CdMgZn₂Se₂S₂ (space group P3m1), (4+4) SL by PET-OMat-S+D3(BJ) (machine-learned potential) => volume 23.2 Å³ per atom
CuAu-I-type GaSb₀.₅As₀.₅, (1+1) SL by PET-OMAD-S (machine-learned potential) => elastic Debye temperature 274.6 K